Relaxed structures from a DFT study of these cases:
- an O vacancy near the interface of amorphous HfO2 on amorphous InGaZn4O7
- an O vacancy with added N near the interface of amorphous HfO2 on amorphous InGaZn4O7

They can include metastable forms and reference structures, such as a clean host or a free molecule. Learned potentials proposed many of the starting structures, and made any amorphous part.

A periodic cell (Ga11Hf40In11NO156Zn44, charge +3), relaxed in r2SCAN:
263
Lattice="11 0 0 0 11 0 0 0 26.5684" pbc="T T T"
O 4.427 8.679 0.137
O 3.018 6.538 0.605
O 0.059 7.214 0.61
In 1.461 2.617 0.858
O 6.852 8.937 0.856
O 9.767 9.539 0.859
Zn 7.41 7.068 1.095
O 1.953 10.066 1.082
Zn 0.102 10.894 1.102
O 6.224 5.527 1.266
Zn 5.958 1.834 1.353
Zn 2.917 8.401 1.412
O 1.359 4.568 1.486
O 5.284 10.994 1.519
In 8.004 10.515 1.565
Zn 4.441 5.943 1.892
O 10.857 1.624 2.049
Zn 3.411 0.126 2.061
O 7.803 1.454 2.249
Zn 10.183 7.902 2.216
O 5.295 3.275 2.431
Zn 5.619 9.113 2.434
O 2.608 1.848 2.458
O 8.854 4.114 2.7
Zn 6.87 4.337 2.696
Ga 9.276 2.361 2.807
O 8.434 7.246 2.799
O 4.298 7.799 2.783
Zn 1.48 5.174 3.276
O 3.473 5.433 3.606
O 7.074 9.935 3.561
Zn 0.987 1.83 3.728
In 3.732 3.2 3.729
O 0.08 6.435 3.713
O 10.307 9.123 3.917
O 3.95 10.533 3.919
In 8.998 5.674 4.15
Zn 5.754 0.177 4.343
O 9.925 1.828 4.527
O 1.721 3.503 4.464
Ga 3.734 7.104 4.459
O 2.208 8.278 4.527
Zn 8.201 8.645 4.464
O 7.013 4.85 4.625
Zn 10.136 10.892 4.701
Ga 0.42 7.878 4.804
O 5.032 2.026 4.992
O 1.261 0.258 5.057
Ga 2.725 9.986 5.117
Zn 6.353 3.326 5.522
O 8.231 7.149 5.702
O 5.029 7.346 5.718
O 9.965 4.876 5.9
Zn 0.956 4.588 5.965
Zn 9.504 2.984 6.127
Zn 6.489 6.091 6.137
O 8.875 10.344 6.079
O 5.969 10.79 6.358
O 2.215 5.934 6.488
Ga 1.175 1.279 6.628
O 0.055 7.863 6.596
Zn 4.664 1.277 6.747
O 7.717 2.359 6.758
Zn 5.331 8.938 6.776
O 3.272 9.466 6.831
Ga 7.651 0.439 6.908
O 5.331 4.436 6.946
O 0.39 2.88 6.968
Zn 10.128 9.473 7.325
O 2.849 1.099 7.377
In 9.416 6.477 7.354
Zn 3.677 5.212 7.494
O 0.202 0.107 7.701
Zn 1.869 7.471 7.666
O 7.579 5.476 8.076
O 6.316 8.252 8.398
Ga 2.603 10.366 8.374
O 5.204 1.944 8.539
In 6.568 3.584 8.493
O 7.701 0.176 8.714
O 9.397 8.3 8.746
Zn 0.6 3.77 8.76
O 10.647 5.468 8.774
O 3.52 6.774 8.912
O 1.522 8.929 8.945
O 2.553 4.014 9.05
Zn 3.325 2.248 9.216
Ga 0.17 0.801 9.416
Zn 4.593 8.286 9.46
O 4.167 10.185 9.526
Zn 5.782 0.43 9.575
In 6.675 6.391 9.732
O 1.993 0.709 9.764
O 10.557 2.456 9.811
In 7.721 9.256 9.774
O 5.353 4.765 10.172
In 10.907 8.799 10.323
Zn 8.346 1.246 10.43
O 10.058 10.769 10.411
O 7.372 2.967 10.469
In 3.306 5.411 10.5
Ga 10.206 5.756 10.5
O 5.98 8.021 10.943
O 8.381 5.985 10.977
O 6.949 10.879 11.057
O 4.094 1.87 11.173
O 0.493 6.94 11.174
In 3.188 10.883 11.337
Zn 5.635 3.182 11.497
O 8.967 8.691 11.471
Zn 8.387 4.127 11.74
Zn 10.761 2.456 11.77
O 10.412 4.392 11.785
O 1.531 9.717 11.929
O 3.744 6.857 12.128
Zn 2.1 7.915 12.174
Zn 2.842 2.726 12.344
O 2.28 4.58 12.255
Zn 9.268 10.431 12.309
O 9.132 1.425 12.46
Zn 8.331 7.299 12.631
Ga 5.149 8.01 12.658
O 4.535 9.963 12.694
O 1.179 1.668 12.807
Zn 0.52 5.633 12.937
Zn 6.388 10.728 12.884
O 5.043 3.954 13.235
O 6.559 6.973 13.476
O 6.462 1.543 13.64
O 7.99 3.926 13.613
Zn 3.582 5.312 13.579
Zn 0.934 10.669 13.664
O 9.737 6.402 13.836
O 1.48 7.19 13.821
O 10.165 9.785 13.916
Ga 8.236 2.108 13.96
Zn 6.439 5.059 13.951
O 7.362 9.449 13.974
O 3.252 2.22 14.288
Zn 10.767 7.998 14.449
O 10.306 3.114 14.521
O 4.527 8.2 14.576
Zn 3.982 10.14 14.65
Hf 1.368 2.493 14.825
N 10.739 4.241 14.865
Hf 5.148 2.284 14.965
O 2.092 9.692 15.009
O 3.024 5.696 15.387
O 0.764 0.838 15.489
O 8.718 1.054 15.472
Hf 6.433 7.859 15.529
Hf 8.705 9.969 15.458
Hf 2.53 7.654 15.606
Hf 9.049 5.693 15.704
O 4.712 0.463 15.818
O 6.971 5.788 15.755
O 8.591 7.797 15.824
O 4.909 4.034 15.961
O 0.619 7.404 16.213
O 8.446 3.855 16.391
O 6.856 9.726 16.504
O 1.744 3.334 16.637
O 10.333 9.626 16.584
O 6.495 2.141 16.656
O 5.104 7.349 16.952
Hf 1.257 10.443 16.98
Hf 3.265 4.614 17.118
Hf 6.54 4.321 17.323
O 2.669 8.88 17.336
Hf 8.801 2.063 17.378
Hf 5.954 0.278 17.479
O 9.808 5.957 17.572
Hf 10.451 7.869 17.805
O 2.185 0.888 17.913
O 10.463 0.894 18.017
O 2.864 6.258 18.187
O 10.192 3.343 18.337
O 7.842 0.504 18.439
O 4.816 4.205 18.436
Hf 0.986 2.352 18.478
Hf 4.123 7.978 18.5
O 7.359 5.714 18.56
O 4.887 9.956 18.649
O 8.802 8.737 18.748
O 7.661 3.169 18.761
O 0.374 9.564 18.784
O 2.336 3.858 19.095
O 5.295 1.557 19.219
Hf 9.004 4.819 19.244
O 0.567 7.161 19.456
Hf 9.565 10.602 19.482
O 5.695 7.597 19.832
Hf 4.204 3.242 20.111
Hf 1.854 5.681 20.078
Hf 7.707 7.892 20.233
O 2.527 10.403 20.306
O 3.022 7.621 20.41
Hf 4.48 10.96 20.381
O 0.897 1.992 20.468
Hf 7.223 2.028 20.532
Hf 1.228 8.852 20.54
O 9.149 1.353 20.575
O 10.948 4.704 20.58
O 8.986 6.462 20.627
O 5.913 3.556 21.016
O 8.529 3.862 21.099
O 3.563 4.98 21.113
O 8.534 9.589 21.128
O 10.954 10.449 21.072
O 6.376 0.297 21.17
O 3.531 1.597 21.234
Hf 10.316 2.771 21.506
Hf 4.807 7.499 21.71
Hf 1.756 0.624 21.864
O 4.726 9.544 21.864
O 10.816 7.988 22.126
Hf 10.232 5.907 22.224
O 1.428 6.056 22.193
O 6.824 8.104 22.151
O 1.791 9.529 22.542
O 5.799 5.952 22.636
O 7.396 2.26 22.68
O 10.978 1.272 22.842
Hf 6.883 4.233 22.756
Hf 6.586 10.12 22.797
Hf 9.914 9.909 22.853
O 1.937 3.301 23.043
O 10.418 3.993 23.149
Hf 3.149 4.79 23.137
O 8.4 5.727 23.212
O 3.547 7.23 23.276
Hf 1.489 7.761 23.496
O 8.334 10.986 23.485
O 4.754 3.588 23.595
O 2.362 0.831 23.867
O 8.792 8.488 23.93
Hf 7.194 7.137 24.13
O 5.732 0.481 24.151
Hf 0.663 2.46 24.472
O 5.943 8.82 24.478
O 0.014 6.75 24.594
O 0.047 9.614 24.599
Hf 7.72 1.612 24.652
Hf 4.151 1.977 24.749
O 7.45 3.823 24.784
Zn 9.363 4.18 24.91
O 2.535 5.712 24.86
O 9.581 2.118 24.953
O 2.305 8.496 25.205
O 5.683 6.175 25.254
Hf 4.006 7.233 25.411
Hf 2.005 10.486 25.427
O 2.574 2.853 25.647
Hf 9.918 8.158 25.674
O 0.152 4.069 25.76
O 3.818 0.2 25.879
O 8.314 6.946 25.902
O 0.786 0.983 26.1
O 5.551 2.54 26.102
Zn 6.096 4.454 26.136
Hf 5.633 10.195 26.051
O 7.381 0.32 26.227
Hf 1.167 5.729 26.401

A periodic cell (Ga11Hf40In11NO156Zn44, charge +4, net moment 1 μB), relaxed in r2SCAN:
263
Lattice="11 0 0 0 11 0 0 0 26.5684" pbc="T T T"
O 4.416 8.693 0.166
O 3.015 6.568 0.614
O 0.072 7.232 0.611
O 9.76 9.536 0.845
In 1.429 2.61 0.865
O 6.846 8.909 0.851
O 1.939 10.098 1.04
Zn 7.416 7.045 1.108
Zn 0.079 10.906 1.079
Zn 5.976 1.818 1.329
O 6.217 5.512 1.252
Zn 2.906 8.426 1.445
O 1.356 4.569 1.47
O 5.284 10.988 1.498
In 7.993 10.485 1.579
Zn 4.443 5.954 1.899
O 10.845 1.62 2.034
Zn 3.419 0.141 2.056
O 7.805 1.437 2.227
Zn 10.189 7.887 2.23
O 2.592 1.844 2.449
O 5.276 3.26 2.369
Zn 5.613 9.091 2.442
O 8.838 4.105 2.69
Zn 6.85 4.317 2.694
Ga 9.264 2.355 2.805
O 8.434 7.239 2.794
O 4.28 7.794 2.798
Zn 1.474 5.167 3.271
O 3.474 5.418 3.591
O 7.063 9.922 3.557
Zn 0.978 1.828 3.733
In 3.734 3.194 3.709
O 0.074 6.433 3.697
O 10.3 9.118 3.911
O 3.943 10.531 3.903
In 8.986 5.666 4.148
Zn 5.747 0.169 4.344
O 1.718 3.503 4.447
O 9.926 1.823 4.516
Ga 3.708 7.078 4.484
O 2.197 8.278 4.505
Zn 8.201 8.654 4.49
O 6.997 4.843 4.609
Zn 10.141 10.887 4.705
Ga 0.413 7.871 4.8
O 5.033 2.027 4.972
O 1.256 0.255 5.052
Ga 2.72 9.981 5.106
Zn 6.356 3.321 5.529
O 8.226 7.137 5.698
O 5.028 7.341 5.713
O 9.969 4.875 5.891
Zn 0.965 4.593 5.956
Zn 9.51 2.983 6.125
Zn 6.481 6.083 6.138
O 8.863 10.325 6.063
O 2.244 5.951 6.433
O 5.963 10.79 6.351
Ga 1.172 1.278 6.626
O 0.055 7.857 6.59
Zn 4.664 1.286 6.737
O 7.722 2.352 6.747
Zn 5.329 8.933 6.77
O 3.266 9.45 6.817
Ga 7.651 0.434 6.9
O 5.329 4.428 6.942
O 0.399 2.887 6.958
Zn 10.131 9.473 7.32
O 2.849 1.085 7.364
In 9.413 6.473 7.352
Zn 3.67 5.203 7.491
Zn 1.885 7.482 7.638
O 0.174 0.126 7.692
O 7.574 5.471 8.072
O 6.311 8.247 8.393
Ga 2.611 10.362 8.364
O 5.2 1.942 8.533
In 6.565 3.582 8.495
O 7.7 0.176 8.707
O 9.39 8.298 8.732
Zn 0.598 3.771 8.755
O 10.643 5.467 8.774
O 3.505 6.768 8.905
O 1.514 8.936 8.923
O 2.557 4.014 9.025
Zn 3.321 2.244 9.212
Ga 0.176 0.805 9.414
Zn 4.588 8.273 9.452
O 4.172 10.176 9.513
Zn 5.781 0.428 9.566
In 6.672 6.385 9.731
O 1.999 0.703 9.756
O 10.575 2.462 9.823
In 7.712 9.255 9.762
O 5.346 4.759 10.172
In 10.9 8.794 10.297
Zn 8.343 1.244 10.425
O 10.066 10.768 10.403
O 7.37 2.965 10.474
In 3.297 5.401 10.494
Ga 10.199 5.759 10.5
O 5.965 8.01 10.942
O 8.373 5.985 10.978
O 6.943 10.878 11.051
O 4.088 1.86 11.171
O 0.477 6.949 11.172
In 3.2 10.864 11.325
Zn 5.625 3.175 11.489
O 8.951 8.704 11.457
Zn 8.383 4.13 11.747
Zn 10.765 2.468 11.783
O 10.404 4.402 11.791
O 1.539 9.703 11.918
O 3.728 6.843 12.135
O 2.283 4.559 12.245
Zn 2.072 7.885 12.158
Zn 2.829 2.707 12.341
Zn 9.292 10.434 12.289
O 9.142 1.42 12.452
Zn 8.3 7.325 12.62
Ga 5.128 8 12.655
O 4.54 9.95 12.697
O 1.166 1.654 12.834
Zn 6.401 10.698 12.877
Zn 0.479 5.614 12.972
O 5.054 3.931 13.247
O 6.533 6.97 13.479
O 8.007 3.909 13.629
Zn 3.58 5.29 13.569
Zn 0.941 10.63 13.637
O 6.475 1.51 13.652
O 9.66 6.465 13.843
O 1.453 7.173 13.82
Ga 8.242 2.092 13.942
Zn 6.451 5.054 13.939
O 10.154 9.792 13.922
O 7.35 9.42 14.005
O 3.277 2.162 14.28
Zn 10.754 8.003 14.436
O 10.419 3.205 14.54
O 4.513 8.2 14.594
Zn 3.99 10.146 14.651
N 10.783 4.378 14.812
Hf 1.408 2.399 14.854
Hf 5.17 2.283 14.962
O 2.098 9.681 14.995
O 3.023 5.691 15.382
O 0.755 0.778 15.504
O 8.738 1.073 15.473
Hf 6.434 7.87 15.526
Hf 8.707 9.986 15.464
Hf 2.525 7.65 15.577
Hf 9.038 5.737 15.714
O 6.972 5.8 15.748
O 4.715 0.467 15.833
O 8.588 7.812 15.908
O 4.913 4.032 15.964
O 0.61 7.449 16.222
O 8.457 3.887 16.413
O 6.866 9.751 16.522
O 1.755 3.318 16.632
O 10.313 9.654 16.615
O 6.513 2.146 16.665
O 5.131 7.343 16.965
Hf 1.268 10.403 16.986
Hf 3.265 4.612 17.111
Hf 6.541 4.339 17.322
O 2.689 8.869 17.32
Hf 8.791 2.082 17.373
Hf 5.95 0.281 17.486
O 9.815 5.965 17.595
Hf 10.428 7.883 17.807
O 2.166 0.87 17.913
O 10.435 0.904 18.055
O 2.867 6.251 18.196
O 10.195 3.345 18.351
O 4.815 4.201 18.436
O 7.829 0.538 18.485
Hf 0.985 2.349 18.475
Hf 4.126 7.975 18.488
O 7.36 5.734 18.571
O 4.884 9.959 18.662
O 7.66 3.189 18.771
O 8.804 8.764 18.801
O 0.377 9.565 18.798
O 2.332 3.849 19.103
O 5.29 1.56 19.238
Hf 9.007 4.828 19.236
O 0.556 7.16 19.47
Hf 9.562 10.627 19.489
O 5.697 7.597 19.833
Hf 4.196 3.243 20.106
Hf 1.86 5.687 20.076
Hf 7.698 7.88 20.241
O 2.522 10.398 20.314
O 3.022 7.636 20.405
Hf 4.481 10.956 20.394
O 0.892 1.991 20.477
Hf 7.207 2.019 20.512
Hf 1.218 8.844 20.547
O 9.133 1.346 20.622
O 10.945 4.699 20.588
O 8.983 6.456 20.641
O 5.914 3.562 21.006
O 8.518 3.864 21.125
O 3.577 5.001 21.099
O 10.932 10.449 21.096
O 6.373 0.295 21.184
O 3.523 1.595 21.245
O 8.473 9.595 21.2
Hf 10.308 2.767 21.5
Hf 4.8 7.507 21.694
Hf 1.751 0.61 21.854
O 4.75 9.534 21.872
O 10.787 7.995 22.146
Hf 10.258 5.918 22.204
O 1.427 6.092 22.175
O 6.819 8.04 22.166
O 1.785 9.528 22.548
O 5.73 5.902 22.641
O 7.345 2.258 22.696
Hf 6.913 4.231 22.714
Hf 6.651 10.077 22.767
O 0.013 1.334 22.874
Hf 9.888 9.913 22.878
O 2.11 3.381 23.138
O 10.474 3.982 23.162
Hf 3.347 4.891 23.153
O 8.42 5.713 23.241
O 3.546 7.218 23.269
O 8.34 0.024 23.529
Hf 1.48 7.762 23.502
O 4.854 3.585 23.632
O 2.386 0.852 23.849
O 8.745 8.511 23.962
O 5.739 0.457 24.13
Hf 7.18 7.122 24.157
Hf 0.768 2.567 24.426
O 5.914 8.782 24.486
O 0.012 6.748 24.604
O 0.042 9.597 24.607
Hf 7.517 1.621 24.67
Hf 4.106 1.964 24.689
O 7.557 3.8 24.814
Zn 9.399 4.343 24.89
O 2.57 5.721 24.873
O 9.517 2.172 25.01
O 5.668 6.136 25.25
O 2.33 8.52 25.186
Hf 4.016 7.261 25.426
Hf 1.988 10.5 25.428
O 2.612 2.839 25.697
O 0.153 4.094 25.738
Hf 9.906 8.159 25.693
O 3.818 0.207 25.85
O 8.328 6.892 25.901
O 0.724 1.025 26.027
O 5.676 2.47 25.998
Zn 6.112 4.425 26.141
Hf 5.628 10.182 26.053
O 7.392 0.273 26.216
Hf 1.194 5.754 26.411

A periodic cell (Ga11Hf40In11NO156Zn44, charge +2, net moment 1 μB), relaxed in r2SCAN:
263
Lattice="11 0 0 0 11 0 0 0 26.5684" pbc="T T T"
O 4.428 8.668 0.139
O 3.013 6.535 0.612
O 0.056 7.207 0.613
In 1.453 2.612 0.852
O 6.85 8.93 0.857
O 9.764 9.535 0.854
Zn 7.41 7.06 1.1
O 1.952 10.062 1.079
Zn 0.101 10.888 1.103
O 6.222 5.52 1.266
Zn 5.956 1.827 1.351
Zn 2.918 8.4 1.418
O 1.354 4.563 1.487
O 5.28 10.989 1.511
In 8.002 10.509 1.567
Zn 4.443 5.947 1.899
O 10.853 1.621 2.047
Zn 3.409 0.127 2.057
O 7.806 1.453 2.243
Zn 10.18 7.9 2.22
O 5.292 3.269 2.425
Zn 5.619 9.11 2.44
O 2.604 1.849 2.454
O 8.849 4.115 2.708
Zn 6.863 4.335 2.705
Ga 9.274 2.362 2.813
O 8.43 7.25 2.799
O 4.295 7.799 2.79
Zn 1.476 5.177 3.275
O 3.472 5.435 3.606
O 7.069 9.94 3.559
Zn 0.985 1.837 3.73
In 3.73 3.203 3.728
O 0.079 6.444 3.704
O 10.312 9.134 3.907
O 3.946 10.543 3.914
In 8.987 5.687 4.158
Zn 5.75 0.183 4.345
O 9.93 1.836 4.53
O 1.719 3.511 4.46
Ga 3.727 7.103 4.474
O 2.209 8.29 4.522
Zn 8.205 8.677 4.499
O 7.002 4.859 4.626
Zn 10.148 10.899 4.711
Ga 0.421 7.887 4.798
O 5.029 2.038 4.99
O 1.26 0.268 5.061
Ga 2.727 9.997 5.12
Zn 6.351 3.336 5.538
O 8.229 7.157 5.703
O 5.039 7.359 5.711
O 9.964 4.893 5.898
Zn 0.959 4.61 5.97
Zn 9.51 3.001 6.136
O 8.859 10.328 6.054
Zn 6.486 6.097 6.156
O 5.966 10.803 6.35
O 2.229 5.957 6.472
Ga 1.164 1.299 6.633
O 0.052 7.873 6.584
Zn 4.658 1.289 6.746
O 7.722 2.365 6.745
Zn 5.329 8.947 6.783
O 3.29 9.48 6.825
Ga 7.655 0.445 6.897
O 0.401 2.913 6.966
O 5.322 4.446 6.95
Zn 10.142 9.492 7.332
O 2.84 1.098 7.367
In 9.414 6.499 7.366
Zn 3.659 5.207 7.52
O 0.124 0.177 7.683
Zn 1.853 7.479 7.677
O 7.567 5.494 8.063
O 6.304 8.265 8.402
Ga 2.615 10.377 8.375
O 5.186 1.966 8.531
In 6.556 3.604 8.512
O 7.69 0.193 8.698
O 9.384 8.321 8.723
Zn 0.604 3.79 8.778
O 10.647 5.485 8.774
O 3.49 6.795 8.928
O 1.47 8.981 8.888
O 2.571 4.034 9.03
Zn 3.313 2.257 9.236
Ga 0.153 0.823 9.42
Zn 4.59 8.291 9.48
O 4.158 10.191 9.533
Zn 5.769 0.457 9.561
In 6.691 6.411 9.74
O 1.987 0.717 9.752
O 10.599 2.488 9.842
In 7.718 9.289 9.761
O 5.358 4.785 10.163
In 10.892 8.856 10.337
O 10.026 10.808 10.411
Zn 8.354 1.246 10.477
O 7.375 2.982 10.475
In 3.309 5.423 10.515
Ga 10.24 5.783 10.518
O 8.393 5.996 10.966
O 5.972 8.026 10.955
O 6.905 10.913 11.035
O 0.503 6.995 11.121
O 4.103 1.871 11.183
In 3.17 10.889 11.348
O 8.956 8.706 11.428
Zn 5.648 3.196 11.513
Zn 8.411 4.141 11.746
Zn 10.765 2.436 11.824
O 10.424 4.398 11.769
O 1.545 9.687 11.904
O 2.29 4.575 12.228
O 3.752 6.876 12.157
Zn 2.046 7.854 12.15
Zn 2.843 2.724 12.368
Zn 9.099 10.395 12.42
O 9.113 1.436 12.46
Zn 8.331 7.329 12.606
Ga 5.141 8.05 12.677
O 4.544 9.986 12.721
O 1.224 1.604 12.811
Zn 6.333 10.892 12.87
Zn 0.439 5.504 13.094
O 5.059 4.014 13.222
O 6.571 7.074 13.521
O 8.032 4.037 13.639
Zn 3.557 5.311 13.576
Zn 0.945 10.697 13.637
O 6.511 1.675 13.657
O 9.691 6.484 13.791
O 1.457 7.13 13.812
O 7.561 9.704 13.781
Zn 6.447 5.12 13.922
O 10.228 9.799 13.931
Ga 8.35 2.208 14.006
O 3.237 2.345 14.309
O 10.314 2.996 14.396
Zn 10.762 8.009 14.409
O 4.536 8.212 14.641
Zn 3.978 10.141 14.679
N 10.781 4.221 14.79
Hf 1.305 2.526 14.857
Hf 5.143 2.333 14.96
O 2.086 9.684 14.984
O 3.027 5.697 15.399
Hf 8.711 9.975 15.435
O 8.709 1.052 15.507
O 0.786 0.84 15.551
Hf 9.097 5.619 15.615
Hf 2.501 7.648 15.56
Hf 6.426 7.797 15.61
O 4.699 0.499 15.8
O 7.013 5.76 15.755
O 8.568 7.812 15.815
O 4.94 4.078 15.961
O 0.605 7.41 16.201
O 8.452 3.816 16.375
O 6.81 9.725 16.407
O 10.325 9.63 16.604
O 6.467 2.151 16.679
O 1.816 3.288 16.685
O 5.158 7.241 17.031
Hf 1.256 10.419 16.967
Hf 3.287 4.607 17.119
Hf 6.562 4.321 17.323
O 2.694 8.845 17.306
Hf 8.821 2.047 17.377
Hf 5.948 0.283 17.451
O 9.783 5.936 17.527
Hf 10.418 7.849 17.775
O 2.188 0.823 17.966
O 10.466 0.878 18.052
O 2.864 6.23 18.22
O 10.219 3.331 18.336
O 7.837 0.476 18.419
O 4.83 4.174 18.439
Hf 1.012 2.322 18.47
Hf 4.109 7.95 18.504
O 7.366 5.705 18.597
O 4.896 9.938 18.631
O 8.775 8.717 18.747
O 7.683 3.158 18.762
O 0.364 9.525 18.784
O 2.345 3.833 19.132
O 5.297 1.54 19.22
Hf 9.03 4.808 19.229
O 0.553 7.126 19.446
Hf 9.559 10.578 19.467
O 5.685 7.581 19.843
Hf 4.204 3.226 20.11
Hf 1.856 5.66 20.078
Hf 7.701 7.855 20.229
O 2.53 10.364 20.314
O 3.016 7.608 20.414
Hf 4.482 10.936 20.365
O 0.899 1.972 20.475
Hf 7.221 2.014 20.52
Hf 1.212 8.822 20.53
O 9.142 1.327 20.574
O 10.951 4.68 20.585
O 9 6.444 20.628
O 5.917 3.539 21.017
O 8.532 3.847 21.099
O 3.578 4.978 21.12
O 8.526 9.562 21.135
O 10.948 10.425 21.065
O 6.375 0.281 21.165
O 3.532 1.57 21.228
Hf 10.314 2.744 21.498
Hf 4.805 7.478 21.713
Hf 1.757 0.599 21.852
O 4.73 9.524 21.861
O 10.812 7.966 22.128
Hf 10.237 5.882 22.218
O 1.428 6.04 22.199
O 6.823 8.077 22.154
O 1.778 9.512 22.548
O 5.8 5.931 22.648
O 7.4 2.242 22.678
Hf 6.9 4.217 22.743
O 10.979 1.251 22.841
Hf 9.913 9.89 22.845
Hf 6.594 10.098 22.784
O 1.948 3.296 23.051
O 10.422 3.966 23.148
Hf 3.163 4.782 23.141
O 8.408 5.712 23.213
O 3.545 7.214 23.281
Hf 1.486 7.746 23.496
O 8.337 10.969 23.484
O 4.758 3.568 23.593
O 2.359 0.819 23.861
O 8.789 8.472 23.931
O 5.737 0.463 24.146
Hf 7.192 7.118 24.13
Hf 0.666 2.446 24.462
O 5.944 8.803 24.478
Hf 7.719 1.595 24.646
O 0.017 6.737 24.604
O 0.042 9.599 24.601
Hf 4.151 1.96 24.741
O 7.452 3.811 24.78
Zn 9.367 4.16 24.908
O 2.542 5.693 24.87
O 9.581 2.102 24.953
O 2.304 8.483 25.206
O 5.679 6.162 25.26
Hf 4.003 7.221 25.416
Hf 1.999 10.474 25.42
O 2.577 2.832 25.648
Hf 9.914 8.147 25.675
O 0.157 4.054 25.76
O 3.818 0.18 25.868
O 8.311 6.933 25.905
Hf 5.635 10.182 26.046
O 0.784 0.971 26.097
O 5.551 2.525 26.097
Zn 6.095 4.439 26.134
O 7.382 0.307 26.226
Hf 1.165 5.723 26.401
